Q: What does r²SCAN+rVV10 give for Rb2Bi2NpS6 (C2/m)?
A: The mean atoms-in-molecules (AIM) basin volume for Rb is 28.7 Å3, the mean atoms-in-molecules (AIM) basin volume for Bi is 22.1 Å3, the mean atoms-in-molecules (AIM) basin volume for Np is 19.3 Å3 and the mean atoms-in-molecules (AIM) basin volume for S is 32.8 Å3.

Task: estimate the r²SCAN shifted to the HSE06 gap result for KCaRhH<sub>6</sub> (F-43m).
Answer: direct absorption onset at α = 10 μm⁻¹ 5.01 eV, direct absorption coefficient at 589 nm 0.00 per μm and ideal solar cell efficiency for a 0.5 μm thick absorber with direct absorption only 0.0 %

Q: What does r2SCAN meta-GGA give for Ca<sub>6</sub>Au<sub>3</sub>Zn (P2<sub>1</sub>/m)?
A: The Au 5d electron count per atom (filled states) is 9.9, the centroid of the occupied Au 5d PDOS (E<sub>F</sub> = 0) is -4.87 eV, the Zn 3d electron count per atom (filled states) is 10 and the centroid of the occupied Zn 3d PDOS (E<sub>F</sub> = 0) is -7.37 eV.

Task: estimate the r2SCAN meta-GGA result for Ca<sub>2</sub>Pd<sub>3</sub>Sn<sub>2</sub> (C2/m).
Answer: principal component of the electric field gradient at the calcium site 1.08 ×10²¹ V/m², asymmetry parameter of the electric field gradient at Ca 0.49, size of the Ca NMR quadrupolar coupling C<sub>Q</sub> 1.07 MHz, Ca NQR frequency ν<sub>NQR</sub> (highest line) 0.223 MHz, principal component of the electric field gradient at the tin site -7.88 ×10²¹ V/m² and asymmetry parameter of the electric field gradient at Sn 0.70

Q: What does r2SCAN meta-GGA give for SrPd<sub>4</sub>As<sub>2</sub> (P4<sub>2</sub>/mnm)?
A: The shear modulus μ is 42.7 GPa, the Young's modulus of elasticity is 114 GPa, the ν is 0.34, the density ρ is 8.77 g cm⁻³, the incompressibility K is 119 GPa and the universal anisotropic index is 0.39.

Q: What does r²SCAN+rVV10 give for La<sub>4</sub>GeTe<sub>3</sub> (I4/mmm)?
A: The shear modulus μ is 32.5 GPa, the Young's modulus of elasticity is 82.5 GPa, the ν is 0.27, the density ρ is 6.34 g cm⁻³, the incompressibility K is 60.1 GPa and the universal anisotropic index is 2.4.

Task: estimate the r2SCAN meta-GGA result for Sr<sub>8</sub>Mg<sub>2</sub>Ga (C2/m).
Answer: stiffness matrix element C<sub>11</sub> 25.0 GPa, stiffness matrix element C<sub>12</sub> 10.0 GPa, stiffness matrix element C<sub>13</sub> 11.2 GPa, stiffness matrix element C<sub>22</sub> 30.2 GPa, stiffness matrix element C<sub>23</sub> 11.4 GPa and stiffness matrix element C<sub>33</sub> 28.2 GPa

Task: estimate the r2SCAN meta-GGA result for LaPdSbO<sub>6</sub> (P-31c).
Answer: average Bader charge of La 2.31 e, average Bader charge of Pd 1.53 e, average Bader charge of Sb 3.03 e and average Bader charge of O -1.14 e

Q: What does r2SCAN meta-GGA give for TiAgZn<sub>2</sub> (P4/mmm) (remark: metallic, and in good metals electrons carry most of the heat)?
A: The B/G ratio is 2.29, the speed of sound (longitudinal) is 4.80 km/s, the transverse wave speed c<sub>T</sub> is 2.52 km/s, the mean sound velocity v<sub>m</sub> is 2.82 km/s, the Θ<sub>D</sub> is 337 K and the minimal lattice thermal conductivity (k<sub>min</sub>) is 0.88 W/(m·K).

Task: estimate the r²SCAN shifted to the HSE06 gap result for beta-BiNbO<sub>4</sub>.
Answer: n(589 nm) at 33° from the b axis 2.40, principal refractive index at 589 nm (axis inclined 43° to c) 2.40 and n(589 nm) at 23° from the a axis 2.47

Task: estimate the r²SCAN+rVV10 result for YAg3Te3 (R-3).
Answer: cell volume per atom 27.1 A^3/atom

Task: estimate the r2SCAN meta-GGA result for LaPdSn<sub>3</sub> (Pmn2<sub>1</sub>).
Answer: principal component of the electric field gradient at the lanthanum site -8.90 ×10²¹ V/m², asymmetry parameter of the electric field gradient at La 0.56, size of the La NMR quadrupolar coupling C<sub>Q</sub> 44.3 MHz, La NQR frequency ν<sub>NQR</sub> (highest line) 9.18 MHz, principal component of the electric field gradient at the palladium site -4.36 ×10²¹ V/m² and asymmetry parameter of the electric field gradient at Pd 0.07